Simulation summary

Compound, Space group, Theory, Result
Zr₂IrPt₃Si₄, #115, PET-OMat-S (machine-learned potential), Hill shear modulus 61.42 GPa; VRH Young's modulus 166.1 GPa; C11 245.5 GPa; C12 163.2 GPa; C13 155.5 GPa; C33 250.4 GPa
Co₂RuSi₂, #160, PET-OMat-S (machine-learned potential), Hill shear modulus 57.78 GPa; VRH Young's modulus 158.5 GPa; C11 356.9 GPa; C12 196.4 GPa; C13 132.6 GPa; C33 259.0 GPa
RaCd₂P₂, #164, PET-MAD-S 1.6 (machine-learned potential), Hill shear modulus 24.38 GPa; VRH Young's modulus 62.83 GPa; C11 85.19 GPa; C12 30.71 GPa; C13 25.99 GPa; C33 112.2 GPa
Hg₂GeSiAs₄, #1, PET-OMAD-S (machine-learned potential), Hill shear modulus 20.02 GPa; VRH Young's modulus 53.13 GPa; highest Gamma-point phonon wavenumber of the calculated cell 365.4 cm⁻¹; relative energy vs. I-4 ordering 64.53 meV atom⁻¹; VRH Poisson's ratio 0.327; vL (polycrystal) 3.402 km s⁻¹